Calculated properties

Compound  Case  Method  Remark  Weakest principal silicon-29 hyperfine coupling [MHz]  ²⁹Si A-tensor principal component of second-largest magnitude [MHz]  ²⁹Si principal hyperfine coupling constant of largest magnitude [MHz]
diamond cubic silicon  B–Cr complex (B_Si–Cr_i), charge 0, spin 5/2, about C3v symmetry, nucleus: Si with 1 B at 2.16 Å, 3 Si at 2.37 to 2.46 Å and 1 Cr at 2.59 Å, 2.59 Å from the atom with the most spin, mean of 3 alike  HSE06  the isotropic part lacks core polarization  1.58  6.05  6.32